Computed values

H_i in a-Ga₂O₃, sample #6, 180 atoms by DD-PBE0 + transition-state theory with r2SCAN prefactors (remark: a learned potential made the glass; the activation energy is too high, to judge by measurements) => log10 of the diffusion pre-exponential factor D_0 in cm²/s, charge state +1, 100 to 400 °C -1.3
an O vacancy in amorphous InGaZnO4 (cooled at 270 K/ps), 168-atom sample no. 6 by HISS + transition-state theory with r2SCAN prefactors (remark: a learned potential made the glass; not checked against measurements) => log10 of the diffusion pre-exponential factor D_0 in cm²/s, charge state +2, 100 to 400 °C -1.8
interstitial H in non-crystalline In-Zn oxide of metal ratio In:Zn = 1:2, sample #6, 156 atoms by HISS + transition-state theory with r2SCAN prefactors (remark: a learned potential made the glass; the activation energy is too high, to judge by measurements) => log10 of the diffusion pre-exponential factor D_0 in cm²/s, charge state +1, 100 to 400 °C -0.3
H_i in a-In₂O₃, sample #3, 180 atoms by DD-PBE0 + transition-state theory with r2SCAN prefactors (remark: a learned potential made the glass; the activation energy is too high, to judge by measurements) => log10 of the diffusion pre-exponential factor D_0 in cm²/s, charge state +1, 100 to 400 °C -1.8